Simulation summary

r2SCAN gives an orthorhombic HfTiNiSi₃(010) slab (space group #38) (thickness t = 7.4 Å) an electron work function of 4.44 eV. HSE06 predicts that a hexagonal Mg₄IrRhGe₂(112̄0) slab (space group #187) (thickness t = 4.3 Å) has an electron work function of 3.79 eV.